Simulation summary

Fr2AsOF5 in I4mm by DFT-PBEsol -> electron band mass 0.70 m₀
AlInNSb in P3m1, no. 156, neutral V_N, periodic cell with 36 atoms by DFT-r2SCAN -> greatest distance moved by any host atom 0.857 Å
InGaSSe in P3m1, sheet, 1 layer by HSE06+D3 (remark: doubtful) -> valence band maximum below the vacuum level 6.5 eV
indium monophosphide by DFT-HSE06 -> cell length a 5.902 Å, ρ_calc 4.711 g/cc, mean distance to the closest neighbouring atom 2.556 Å, separation of the closest pair of atoms 2.556 Å; vs observed: a = 5.869 Å (zincblende, table headed low temperature), density 4.791 g/cm³ (300 K)